{"compound": "the Σ13 (431)[-111] symmetric tilt grain boundary in bcc Mo", "system": "pulled along its normal at 0 K with the lateral lattice held, 40-site bicrystal 2.7 Å across at its narrowest with boundaries 13 Å apart", "method": "PBEsol", "remark": "not checked against measurements", "change in ideal tensile strength relative to the perfect crystal pulled the same way in its primitive cell [%]": -32.0}
{"compound": "β-Si₃N₄(0001) with surface densities of 6.0 nm⁻² for NH₂ and 6.0 nm⁻² for NH", "system": "band of the wag of NH2 bonded to Hf and Si (one mode per cell) at the reacting site after the step N-Hf(NH2)(NEtMe)2* + NH3 → N-Hf(NH2)2(NEtMe)* + HNEtMe (earlier: Hf(NEtMe)4 binds at N-H and loses NEtMe as HNEtMe, then NH3 replaces the grafted group's NEtMe with NH2, releasing HNEtMe), simulation cell of 1.5 nm²", "method": "r2SCAN+rVV10", "remark": "such values missed their lab check in r2SCAN+rVV10; the product may have lower forms", "band position (harmonic approximation) [cm⁻¹]": 816}
{"compound": "corundum (aluminium oxide)", "system": "C–Ga complex (C_O–Ga_Al), energetically preferred configuration in each charge state", "method": "DD-r2SCAN", "remark": "not checked against measurements", "P_min (q = -2, E_F at VBM), lowest principal value of the elastic dipole tensor P_ij (P > 0 for expansion) [eV]": 12.4, "intermediate principal value of the elastic dipole tensor (positive = expansive) for charge state -2, Fermi level at the VBM [eV]": 30.3, "P_1 in the -2 charge state for E_F = E_v (elastic dipole principal values ordered P_1 ≥ P_2 ≥ P_3, positive for dilatation of the crystal) [eV]": 33.6}
{"compound": "beta-gallia", "space_group": "No. 12", "system": "substitutional Se on the O site (Se_O), charge +3, spin 1/2, on the O site with 3 Ga at a mean 1.91 Å, about C1 symmetry, nucleus: Ga with 4 O at 1.81 to 1.89 Å, 3.1 Å from the atom with the most spin", "method": "PBEsol on HSE06 geometries", "remark": "this charge is never the stable one; the isotropic part lacks core polarization", "⁶⁹Ga isotropic hyperfine coupling [MHz]": -21.3, "⁶⁹Ga anisotropic hyperfine parameter b (A∥ = a + 2b) [MHz]": 0.15}
{"compound": "zinc(II) oxide", "system": "Ag–N complex (Ag_Zn–N_O), charge state +3, total spin 1/2, point group approx. Cs", "method": "r2SCAN on HSE06 geometries", "total silver spin population [electrons]": -0.03, "total nitrogen spin population [electrons]": 0.74, "total oxygen spin population [electrons]": 0.27, "total zinc spin population [electrons]": 0.02}
{"compound": "reaction ZrCpCl* → ZrCl* + (Cp)* on Al-terminated D023-ZrAl3(110)", "method": "r2SCAN+rVV10//rev-vdW-DF2", "remark": "the same calculation in rev-vdW-DF2 missed its lab check; a much lower path may exist; DFT didn't follow the whole path", "E_a from the adsorbed reactant [eV]": 1.88}
{"compound": "loss of one H atom from adsorbed AlH(CH₃)₂F to the Al/Ru-terminated RuAl(110) surface, leaving Al(CH₃)₂F* and H*", "method": "optB88-vdW//rev-vdW-DF2", "remark": "this method puts whole depositions too far uphill", "reaction energy for separately adsorbed reactants and products [eV]": -0.65}
{"compound": "unpassivated (110) face of rutile-structured TiO₂", "system": "ordered monolayer of the sulfonic acid C12H26O3S (R-SO3H → RSO3* + H*, R = dodecyl, H* on a surface anion), 2.61 × 10¹⁴ molecules/cm², 1 per cell", "method": "BEEF-vdW on rev-vdW-DF2 geometries", "remark": "not checked against measurements; sensitive to the slab's thickness", "per-molecule reaction energy ΔE_r (from the uncoated surface and gaseous reactant, ΔE_r < 0 favorable) [eV]": -2.40}
{"compound": "the gas-phase ligand exchange Cu(iPr-amd) + Al(N(CH3)2)3 → Cu(N(CH3)2) + Al(N(CH3)2)2(iPr-amd)", "system": "iPr-amd: N,N'-diisopropylacetamidinate", "method": "collision theory for hard spheres 5 Å across", "remark": "not checked against measurements; no saddle was found, and the real rate may be far lower; one step's saddle wasn't found in DFT; the pair may be trapped as a complex", "upper bound on log10 k_HPL at 100 °C (k in cm³/molecule/s)": -9.6, "upper bound on log10 k_HPL at 200 °C (k in cm³/molecule/s)": -9.6, "upper bound on log10 k_HPL at 300 °C (k in cm³/molecule/s)": -9.5, "upper bound on log10 k_HPL at 400 °C (k in cm³/molecule/s)": -9.5}
{"compound": "a-In-Zn-O (cation ratio In:Zn = 1:2)", "system": "O atom (neighbours Zn at 2.00 Å (which has 3 O), In at 2.11 Å (6 O), In at 2.20 Å (6 O), Zn at 2.38 Å (4 O); 2.7 Å from the defect) at an O vacancy holding two H (charge 0; as two H on metals; the missing O was bonded to 2 In and 2 Zn; nearest metals In at 2.1 Å, Zn at 2.2 Å, Zn at 2.4 Å, In at 2.8 Å and Zn at 3.0 Å)", "method": "r2SCAN", "remark": "such values missed their lab check; a learned potential made the glass; includes a lasting rearrangement of the glass", "¹⁷O QCC (C_Q) [MHz]": -2.39, "asymmetry parameter of the nuclear quadrupole interaction": 0.70}
{"compound": "F interstitial near the amorphous Al₂O₃/amorphous InGaZnO₄ interface", "system": "6.3 Å into amorphous InGaZnO₄ from interface 2, bonded to 2 In at charge +1 and to 2 In + 1 Zn at charge -1", "method": "HSE06", "remark": "one site in one model; the defect moves or rebonds away from this site; its depth differs with its charge", "total spin moment in charge state -1 [Bohr magnetons]": 0.00, "d(F–In), shortest bond of the F atom, q = -1 [angstrom]": 2.149, "IAO partial charge on F (charge state -1) [e]": -0.59}
{"compound": "non-centrosymmetric orthorhombic Pca21 Hf₀.₅Zr₀.₅O₂ with S on 1.56% of the anion positions", "system": "zero stress, one Hf₁₆Zr₁₆O₆₃S special quasirandom structure (SQS)", "method": "PBEsol", "mean static dielectric constant at fixed strain": 24.7, "static relative permittivity ε_r along the long axis a at constant strain": 21.8, "ε_b at fixed strain (static)": 27.3, "ε_cc(0) at fixed strain, c being the polar axis": 24.9}
{"compound": "layered-hexagonal AlN (constrained flat) with O at a 6.25% anion-site fraction and cation vacancies at a 2.08% cation-site fraction for charge balance", "system": "clamped to the wurtzite phase's (0001) plane at +2% biaxial strain, Al47N45O3 cell", "method": "HSE06 on r2SCAN+rVV10 geometries", "remark": "this method missed its lab check", "calculated energy band gap (counting any defect levels) [eV]": 4.94}
{"compound": "gallium(III) nitride", "system": "F–F complex (Fᵢ–Fᵢ), charge -2, Cs symmetry, further mode above the host's phonon bands: the 2nd highest of 4, largest on an N with 4 Ga as neighbours", "method": "r2SCAN", "harmonic wavenumber ν̃ [cm⁻¹]": 790}
{"compound": "amorphous 1:2:1 indium-gallium-zinc oxide", "system": "O atom (bonded to 2 In and 2 Zn; 3.66 Å from the defect) at an O vacancy (charge +2; the missing O was bonded to 2 Ga and 1 Zn; nearest metals Zn at 2.1 Å, Ga at 2.3 Å, Ga at 2.9 Å, Ga at 3.0 Å and Zn at 3.7 Å)", "method": "r2SCAN", "remark": "such values missed their lab check; a learned potential made the glass", "¹⁷O QCC (C_Q) [MHz]": -4.06, "asymmetry parameter of the nuclear quadrupole interaction": 0.89}
{"compound": "H-covered Ru(0001) (θ = 1 ML, fcc sites)", "system": "C atom (in a molecule with no bond to the surface; bonded to 3 C and Ru; one of 2 alike) of intact adsorbed Ru(EtCp)2, adsorption density 0.99 nm⁻²", "method": "r2SCAN ΔSCF on r2SCAN+rVV10 geometries", "remark": "not checked against measurements; the hole is probably overscreened in this small cell", "core-level C 1s binding-energy shift (relative to C bonded to 3 C and Ru in gaseous Ru(EtCp)2, after adding the adsorbate-free surface's work function) [eV]": -0.75, "final-state (screening) part of the C 1s shift (relative to C bonded to 3 C and Ru in gaseous Ru(EtCp)2, after adding the adsorbate-free surface's work function) [eV]": -1.12}
{"compound": "amorphous Zr₂Al₂O₇ network", "system": "reaction Al-O + H2 → Al-H + H-O of one molecule with one Al-O bond, single site picked for low TS energy, d(Al–O) = 1.86 Å, attacked Al coordination 5 O, leaving O coordination 2 Al + 2 Zr, angles to the bond at that O = 90°, 132°, 140°", "method": "transition-state theory on r2SCAN+rVV10", "remark": "not checked against measurements; a learned potential made the glass; may be several orders of magnitude too high; the search is unsure in glasses with a metal; rough, as the saddle's unstable mode wasn't resolved; no tunnelling or back reaction", "lg k at 25 °C (rate constant k in s⁻¹, reactant molecule already beside the bond)": 7.7, "common logarithm of the rate per bond in s⁻¹ at sorption equilibrium with 1 bar of gas at 25 °C": -17.2}
{"compound": "shorted metal-ferroelectric-metal structure of Pca2_1 Hf₀.₅Zr₀.₅O₂(001) with O-terminated IrO₂(100) as top and bottom electrodes", "system": "8 cation planes thick, ordered alloy, rutile IrO2 strained to fit the film, abrupt single-domain model, polarization counted from cubic fluorite, with 1/2 O removed and 1/2 F added for each outermost cation at its top interface, polarized toward the top interface", "method": "PBEsol with a finer k-mesh on r2SCAN+rVV10 geometries", "remark": "the same calculation in HSE06 missed its lab check; an electrode reconstructed; the film became distorted at an interface", "Schottky barrier for electrons Φ_Bn (P away from the contact) [eV]": 3.15, "electron Schottky barrier height with polarization pointing toward the interface [eV]": 1.55, "hole barrier height for polarization directed away from the interface [eV]": 0.88, "E_F − E_V at the interface that the polarisation points towards [eV]": 2.48}
{"compound": "HF₂⁻-mediated Si–O bond scission in the SiO₂ model cluster Si(OSiH₃)F₂-OSiH₃ in water", "system": "plus 6 explicit H2O, etchant conc. 1 M, proceeding associatively", "method": "B3LYP-D4/C-PCM", "remark": "this method missed its lab check", "Gibbs free energy at 25 °C of the upper point relative to the lower point (points taken from the ωB97M-V barrier) [kJ/mol]": 44.1}
{"compound": "ordered Hf₀.₅Zr₀.₅O₂", "space_group": "No. 7", "system": "Ga–Ta complex (Ga_Hf–Ta_Hf), atomically ordered alloy, global-minimum geometry for each charge state q", "method": "r2SCAN", "remark": "its two charges lie on unlike sites or axes; not checked against measurements", "(−1/−2) CTL above the VBM [eV]": 4.22, "linear pressure coefficient of ε(-1/-2) − E_VBM [meV/GPa]": 37, "d[E_C − ε(-1/-2)]/dP [meV/GPa]": -24}
{"compound": "rhombohedral aluminum trifluoride", "system": "substitutional C on the F site (C_F)", "method": "DD-RSH-CAM", "remark": "an unsure finite-size correction; the host's gap may be too wide", "(+5/+3) CTL above the VBM [eV]": 6.19, "(+5/+3) CTL below the CBM [eV]": 9.34}
{"compound": "amorphous In-Ga-Zn oxide (In:Ga:Zn = 5:1:3)", "system": "In atom (neighbours O at 2.05, 2.11, 2.15 and 2.18 Å; H at 1.77 Å; nearest metal Zn at 3.18 Å; 1.77 Å from the defect) at interstitial H (charge -1; as H on metal; nearest metals In at 1.8 Å, In at 2.0 Å, Zn at 2.5 Å, Zn at 2.7 Å and In at 2.9 Å)", "method": "HSE06 ΔSCF on r2SCAN geometries", "remark": "not checked against measurements; a learned potential made the glass; usually not the lowest form at this charge; without the cell's charged background, about 0.2 eV higher per unit of positive charge", "E_B(In 3d) − ⟨E_B(In 3d, defect-free film)⟩ [eV]": -0.51}
{"compound": "gas-phase reaction Ca(OAc)2 → Ca(OAc) + OAc", "method": "a collision-limit estimate on CCSD(T)//PBE0-D3(BJ)", "remark": "not checked against measurements; the program warned about an electronic state", "log10 of the upper-bound first-order rate constant (s⁻¹) in the high-pressure limit at 200 °C": -42.0, "log10 of the upper-bound first-order rate constant (s⁻¹) in the high-pressure limit at 300 °C": -31.2, "log10 of the upper-bound first-order rate constant (s⁻¹) in the high-pressure limit at 400 °C": -23.7}
{"compound": "SiH₂I on the Si-terminated (101̄2) surface of NbSi₂ precovered with 16.3 F/nm²", "system": "A = 1.53 nm²", "method": "r2SCAN+rVV10//rev-vdW-DF2", "remark": "the same calculation in rev-vdW-DF2 missed its lab check on clean surfaces; the surface itself rearranges; the layer rearranges into a higher form than its reference, and a lower one may exist; an adsorbed state may be short-lived; the layer has a lower arrangement that the search missed; may include a further rebuilding of the surface", "ΔE_f (vs. SiH₄(g), HI(g), H₂(g)) [eV]": -0.37}
{"compound": "monoclinic (P21/c) HfO2 with Al on 6.25% of the cation sites, Gd on 6.25% of the cation sites and compensating vacancies on 3.12% of the O sites", "system": "stress-free, one quasi-random Hf28Al2Gd2O62 cell", "method": "HSE06 on r2SCAN+rVV10 geometries", "remark": "not checked against measurements; 4f levels left out", "calculated energy band gap (counting any defect levels) [eV]": 5.39}
{"compound": "exchange reaction TiH₃Br(g) + BH₃(g) → TiH₄(g) + BH₂Br(g)", "method": "ωB97M-V//ωB97X-D3(BJ)", "remark": "not checked against measurements", "heat of reaction ΔH at 298 K [kJ/mol]": 117.6, "Gibbs free energy of reaction at 100 °C and 1 bar [kJ/mol]": 118.3, "Gibbs free energy of reaction at 200 °C and 1 bar [kJ/mol]": 118.5, "Gibbs free energy of reaction at 300 °C and 1 bar [kJ/mol]": 118.8, "Gibbs free energy of reaction at 400 °C and 1 bar [kJ/mol]": 119.0}
{"compound": "Q³ α-cristobalite SiO₂(101) surface (4.9 SiOH nm⁻²)", "system": "band of the Hf-Cl stretch of Cl bonded to Hf (one mode per cell) at the reacting site after the step Zn-O-H* + HfCl4 → Zn-O-HfCl3* + HCl (earlier: ZnMe2 binds at O-H and loses Me as CH4, then H2O replaces the grafted group's Me with OH, releasing CH4), simulation cell of 1.6 nm²", "method": "rev-vdW-DF2", "remark": "not checked against measurements; the product may have lower forms; less sure, as it couples to atoms that were held", "infrared intensity per cell for polarization perpendicular to the surface [km/mol]": 2.2}
{"compound": "bulk InF3", "space_group": "R-3c", "system": "etch reaction InF3(s) + 2 iPrOH(g) → InF(OiPr)2(g) + 2 HF(g)", "method": "ωB97M-V//r2SCAN+rVV10", "remark": "only r2SCAN+rVV10 has a lab check's verdict", "energy change of the overall reaction per etched atom [eV]": 3.97}
{"compound": "the reaction CH3* → CH2* + H* on Si-terminated PtSi(011) (axes b < a < c) precovered with 3.8 CH3 per nm²", "system": "1.58 nm² cell", "method": "harmonic transition-state theory on optB88-vdW//rev-vdW-DF2", "remark": "the same calculation in rev-vdW-DF2 missed its lab check on clean surfaces' barriers", "log10 of the forward rate coefficient in s⁻¹ at 200 °C": -6.6, "log10 of the forward rate coefficient in s⁻¹ at 300 °C": -3.3, "log10 of the forward rate coefficient in s⁻¹ at 400 °C": -1.0, "log₁₀(k_−1/s⁻¹), reverse step, per site with θ = 1 for each reacting adsorbate, T = 300 °C": 3.6}
{"compound": "loss of one H atom from adsorbed C₂H₅ to the Hf/N-terminated HfN(100) surface, leaving CH₃CH* and H*", "method": "harmonic transition-state theory on RPBE//rev-vdW-DF2", "log10 of the forward rate coefficient in s⁻¹ at 200 °C": -1.8, "log10 of the forward rate coefficient in s⁻¹ at 300 °C": 0.8, "log10 of the forward rate coefficient in s⁻¹ at 400 °C": 2.6, "log₁₀(k_−1/s⁻¹), reverse step, per site with θ = 1 for each reacting adsorbate, T = 300 °C": 6.8}
{"compound": "the reaction SiBrCl2* → SiBrCl* + Cl* on Mo/Si-terminated tetragonal MoSi2(110)", "method": "optB88-vdW//rev-vdW-DF2", "remark": "not checked against measurements", "reaction energy for separately adsorbed reactants and products [eV]": -0.11}
{"compound": "gaseous GaMe(iBu)", "system": "name: isobutyl(methyl)gallium", "method": "G0W0@ωB97X-D3(BJ)//ωB97X-D3(BJ)", "remark": "not checked against measurements", "negative of the energy of occupied level 1 relative to vacuum, counted from the highest, degenerate levels grouped [eV]": 6.9, "negative of the energy of occupied level 2 relative to vacuum, counted from the highest, degenerate levels grouped [eV]": 9.1, "negative of the energy of occupied level 3 relative to vacuum, counted from the highest, degenerate levels grouped [eV]": 9.7, "negative of the energy of occupied level 4 relative to vacuum, counted from the highest, degenerate levels grouped [eV]": 11.7, "negative of the energy of occupied level 5 relative to vacuum, counted from the highest, degenerate levels grouped [eV]": 12.2, "negative of the energy of occupied level 6 relative to vacuum, counted from the highest, degenerate levels grouped [eV]": 12.9}